Computed values

According to DFT-r2SCAN, CaAuAgSiGe (No. 20) has a mean atomic volume of 20 Å3/atom.
According to vdW-DF3-opt2, BaZn2GeGa (I4mm) has a mean atomic volume of 21 Å3/atom.
According to PET-OMat-S (machine-learned potential), Sr3N2 (C2/m) has a mean atomic volume of 22 Å3/atom.
At the PET-MAD-S 1.6+D3(BJ) (machine-learned potential) level, SrPdF6 (R-3m) shows a mean atomic volume of 13 Å3/atom.